r²SCAN gives Y2Sc3 in I4/mmm, no. 139 a mean Bader effective charge Q_B of Y of 0.30 e.
HSE06 predicts that Fe3O2F2 in Pmma, no. 51 has a calculated electronic band gap of 1.8 eV.
HSE06 gives C4H6Mn2O6 in P21/c a largest unsigned sphere-projected magnetic moment among manganese sites of 4.26 μB.
r2SCAN+rVV10 predicts that C13H19F2NO5 in P-1, no. 2 has a density of states effective mass for electrons of 5.4 m0, a N_c at 300 K of 3.2e+20 per cm³, a splitting between the lowest and second-lowest conduction bands of 0.08 eV, a hole mass of 32 m0, a hole density-of-states effective mass of 13 m0 and an effective valence band density of states (300 K) of 1.2e+21 per cm³.
r²SCAN gives chalcopyrite AgGaSe2 in I-42d, no. 122 an Ag-site V_zz of 4.61 ×10²¹ V/m², a quadrupole asymmetry parameter for silver of 0.00, a Ga-site V_zz of -0.039 ×10²¹ V/m², a quadrupole asymmetry parameter for gallium of 0.00, a Ga NQCC (absolute value) of 0.160 MHz and a highest zero-field quadrupole resonance frequency of the Ga nuclei of 0.080 MHz.
r²SCAN predicts that TiTaC2 in R-3m has an imaginary part of the dielectric constant due to interband transitions at 0.5 eV of 14, an imaginary part of the dielectric constant due to interband transitions at 0.75 eV of 8.0, an imaginary part of the dielectric constant due to interband transitions at 1 eV of 6.4, an imaginary part of the dielectric constant due to interband transitions at 1.25 eV of 6.7, an imaginary part of the dielectric constant due to interband transitions at 1.5 eV of 7.2 and an imaginary part of the dielectric constant due to interband transitions at 2 eV of 6.6.
r²SCAN gives V4SnC2Sb in P-6m2 an absorption cross section per unit volume of a small sphere in water from 400 to 700 nm of 15 μm²/μm³ and an absorption cross section per unit volume of a small sphere in water from 700 to 1350 nm of 5.0 μm²/μm³.
r2SCAN+rVV10 shifted to the HSE06 gap predicts that Hg2InF8 in C2/m, no. 12 has a static index of refraction (electronic only) of 2.59, a high-frequency dielectric constant ε_∞ of 6.70, a n(589 nm) of 1.62, a birefringence in the long-wavelength limit of 1.801, a birefringence Δn at 589 nm of 0.610 and a direct optical absorption onset E_onset at 1 μm⁻¹ of 0.83 eV.